Ga-Zn-O in the amorphous phase (Ga:Zn at. ratio 1:2), O atom (bonded to 2 Ga and 1 Zn at 1.80 to 2.30 Å), undefected host, quenched structure no. 1
functional: HSE06 on r2SCAN geometries
remark: such values missed their lab check; a learned potential made the glass
electric quadrupole coupling constant C_Q of the O-17 nucleus: -4.78 MHz

glassy In₂O₃, O atom (bonded to 4 In; 2.84 Å from the defect) at interstitial H (charge -1; as H on metal; nearest metals In at 1.8 Å, In at 2.0 Å, In at 3.1 Å, In at 3.4 Å and In at 3.4 Å)
functional: r2SCAN
remark: such values missed their lab check; a learned potential made the glass; usually not the lowest form at this charge; includes a lasting rearrangement of the glass
electric quadrupole coupling constant C_Q of the O-17 nucleus: -0.81 MHz
asymmetry ηQ of the quadrupole coupling tensor: 0.40

amorphous phase of In-Ga-Zn-O with 3:1:1 cation stoichiometry, O atom (bonded to 2 In, 1 Ga and 1 Zn; 3.51 Å from the defect) at interstitial H (charge +1; as a hydroxyl; nearest metals Ga at 2.4 Å, Zn at 2.7 Å, Zn at 2.8 Å, Zn at 2.9 Å and Ga at 3.0 Å)
functional: r2SCAN
remark: such values missed their lab check; a learned potential made the glass
electric quadrupole coupling constant C_Q of the O-17 nucleus: 1.07 MHz
asymmetry ηQ of the quadrupole coupling tensor: 0.13

amorphous phase of In-Ga-Zn-O with 1:3:6 cation stoichiometry, O atom (bonded to 2 Ga and 2 Zn; 3.34 Å from the defect) at an O vacancy holding one H (charge -1; as H on metal; the missing O was bonded to 1 Ga and 2 Zn; nearest metals Ga at 1.5 Å, Zn at 1.7 Å, Zn at 1.8 Å, Zn at 2.7 Å and Ga at 3.3 Å)
functional: r2SCAN
remark: such values missed their lab check; a learned potential made the glass; metals trap two of the electrons, and in HSE06 such forms are almost never as stable as charge +1
electric quadrupole coupling constant C_Q of the O-17 nucleus: -3.14 MHz
asymmetry ηQ of the quadrupole coupling tensor: 0.71

InGaZnO₄ (amorphous, quench rate = 270 K/ps), O atom (bonded to 2 Ga and 1 Zn; 3.12 Å from the defect) at an O vacancy (charge 0; the missing O was bonded to 2 In, 1 Ga and 1 Zn; nearest metals Zn at 1.8 Å, In at 1.9 Å, In at 2.7 Å, Ga at 3.3 Å and Ga at 3.5 Å)
functional: r2SCAN
remark: such values missed their lab check; a learned potential made the glass; includes a lasting rearrangement of the glass
electric quadrupole coupling constant C_Q of the O-17 nucleus: 5.28 MHz
asymmetry ηQ of the quadrupole coupling tensor: 0.64

In-Ga-O in the amorphous phase (In:Ga at. ratio 2:1), O atom (bonded to 3 In and 1 Ga; to 2 In and 1 Ga without the defect; 2.70 Å from the defect) at an O vacancy holding two H (charge +2; as one H on metal and a hydroxyl; the missing O was bonded to 3 In and 1 Ga; nearest metals In at 2.1 Å, Ga at 2.1 Å, In at 2.4 Å, In at 2.6 Å and In at 3.3 Å)
functional: HSE06 on r2SCAN geometries
remark: such values missed their lab check; a learned potential made the glass
electric quadrupole coupling constant C_Q of the O-17 nucleus: 3.35 MHz

In-Zn-O in the amorphous phase (In:Zn at. ratio 1:3), O atom (bonded to 2 In and 2 Zn; 3.20 Å from the defect) at an O vacancy (charge 0; the missing O was bonded to 2 In and 2 Zn; nearest metals Zn at 1.5 Å, In at 1.9 Å, In at 2.4 Å, Zn at 2.6 Å and Zn at 3.0 Å)
functional: LAK on r2SCAN geometries
remark: such values missed their lab check; a learned potential made the glass; it may ionize in a larger cell; includes a lasting rearrangement of the glass; the sign means little, as η is near 1
electric quadrupole coupling constant C_Q of the O-17 nucleus: -2.77 MHz

amorphous In-Ga-Zn oxide (In:Ga:Zn = 1:1:4), O atom (neighbours Ga at 1.81 Å (which has 4 O), Ga at 1.87 Å (4 O), Zn at 1.99 Å (4 O); 3.89 Å from the defect) at interstitial H (charge -1; as H on metal; nearest metals Zn at 1.6 Å, Zn at 1.7 Å, Zn at 2.9 Å, Ga at 3.2 Å and In at 3.5 Å)
functional: r2SCAN
remark: such values missed their lab check; a learned potential made the glass; usually not the lowest form at this charge; includes a lasting rearrangement of the glass; the sign means little, as η is near 1
electric quadrupole coupling constant C_Q of the O-17 nucleus: -4.68 MHz
asymmetry ηQ of the quadrupole coupling tensor: 0.94

amorphous phase of In-Ga-Zn-O with 2:1:2 cation stoichiometry, O atom (bonded to 3 In; 3.05 Å from the defect) at interstitial H (charge -1; as H on metal; nearest metals Zn at 1.6 Å, In at 2.0 Å, Zn at 2.8 Å, Zn at 3.5 Å and Zn at 3.6 Å)
functional: HSE06 on r2SCAN geometries
remark: such values missed their lab check; a learned potential made the glass; usually not the lowest form at this charge
electric quadrupole coupling constant C_Q of the O-17 nucleus: 4.87 MHz

amorphous phase of In-Ga-Zn-O with 2:2:1 cation stoichiometry, O atom (bonded to 2 In and 1 Ga at 1.85 to 2.14 Å), undefected host, quenched structure no. 7
functional: r2SCAN with semicore states
remark: such values missed their lab check; a learned potential made the glass
electric quadrupole coupling constant C_Q of the O-17 nucleus: 6.24 MHz

amorphous phase of In-Ga-Zn-O with 1:2:1 cation stoichiometry, O atom (bonded to 1 In and 2 Ga; 1.82 Å from the defect) at interstitial H (charge -1; as a hydroxyl; nearest metals Ga at 2.5 Å, Ga at 2.6 Å, Zn at 2.6 Å, In at 2.8 Å and Ga at 2.8 Å)
functional: LAK on r2SCAN geometries
remark: such values missed their lab check; a learned potential made the glass; it may ionize in a larger cell; metals trap two of the electrons, and in HSE06 such forms are almost never as stable as charge +1
electric quadrupole coupling constant C_Q of the O-17 nucleus: 3.79 MHz

amorphous phase of In-Ga-Zn-O with 2:1:1 cation stoichiometry, O atom (bonded to 2 In, 1 Ga and 1 Zn; to 2 In and 1 Ga without the defect; 3.19 Å from the defect) at interstitial H (charge -1; as a hydroxyl; nearest metals In at 2.4 Å, In at 2.6 Å, Zn at 2.6 Å, In at 2.6 Å and In at 3.3 Å)
functional: r2SCAN
remark: such values missed their lab check; a learned potential made the glass; it may ionize in a larger cell; metals trap two of the electrons, and in HSE06 such forms are almost never as stable as charge +1
electric quadrupole coupling constant C_Q of the O-17 nucleus: 3.51 MHz
asymmetry ηQ of the quadrupole coupling tensor: 0.62